Computed values

Sn5Pt2Pb3O20 (space group No. 65)
functional: the study of doping limits (r2SCAN, against HSE06's band edges)
E_CBM − E_pin for n-type doping: -1.27 eV